DFT results

bare Ru(0001), reaction Ru(cymene)(chd) → C16H21Ru* + H* (by C-H scission; Ru(cymene)(chd) = (1,3-cyclohexadiene)(p-cymene)ruthenium), 1.01 nm² cell by r²SCAN+rVV10 (remark: this method missed its lab check on barriers; a higher saddle may lie on the way; crowded by its periodic images) → transition-state energy (relative to the separated reactants) -2.37 eV
amorphous SiO2 with 4.1 OH/nm², reaction O-H* + Ru(dmpd)2 → O-Ru(dmpd)* + Hdmpd (Ru(dmpd)2 = bis(2,4-dimethylpentadienyl)ruthenium) at a full inhibitor layer of bis(dimethylamino)dimethylsilane (bound by SiMe2(NMe2)2 + H* → SiC4H12N* + C2H7N; 2.1 per nm²), 1.45 nm² of surface per supercell by r²SCAN+rVV10 (remark: not checked against measurements; from a constrained structure, not a true saddle; one patch of a glass that a learned potential made; the slab has a lower form) → transition-state energy (relative to the separated reactants) 0.90 eV, activation barrier (from the adsorbed state) 1.77 eV, shift of the transition-state energy by the inhibitor (inhibited less uninhibited surface, each at its best site) 0.80 eV